Formula & Space group & Theory & Result \\
\hline
Zn3NiTe5 & P3 & r2SCAN+rVV10 & atomic volume 26.7 Å³/atom \\
Hf1 N4 Zn4 & P1, #1 & r²SCAN & E$_{f}$ -0.47 eV/atom \\